First-principles data

K₃Nb₂BiO₉ (potassium niobium bismuth oxide) [P-3m1, no. 164], neutral missing Nb atom, supercell of 30 atoms
functional: DFT (r2SCAN)
total spin moment per cell: 5 μB

SrPtSb (strontium platinum antimonide) [P-6m2, no. 187], (11-20) face, 4.5-Å-thick slab
functional: DFT-PBEsol
remark: doubtful
density of states N(E) averaged over approximately EF ± 0.2 eV: 0.765 states/eV per atom

RhLaSiN(100) surface [P4/nmm, no. 129], 5.9-Å-thick slab
functional: DFT (r2SCAN)
average nearest-neighbour interatomic distance: 2.054 Å
vertical distance between the film's topmost and bottommost nuclei: 4.164 Å
shortest interatomic distance: 1.748 Å

SrTl2SnCl6 [R3], neutral Tl vacancy (site 2 of 2), 30-atom cell, from the pure elements
functional: DFT (r2SCAN)
ΔEf: 2.0 eV